Computed values

Crystal & System & Theory & Remark & Ta 4f7/2 XPS peak position on a Fermi-referenced binding-energy scale calibrated with one measured line [eV] \\
\hline
clean, distorted cubic TaN(100) surface & surface Ta atom (bonded to 5 N, and to Si of the adsorbate; 0.6 Å below the adsorbate-free surface's top heavy atom) beside reacted SiHCl3 (split into Cl2HSi (on Ta) and Cl (on Ta)), θ = 0.65 nm⁻² & r2SCAN ΔSCF on r2SCAN+rVV10 geometries & its lab check passed, but had no case like this; the thin slab distorts; the surface is metastable, as it has a lower form; the slab is probably too thin, so it may be 0.4 eV off; its calibration, in a metal, may not carry over; other products may be lower & 23.62 \\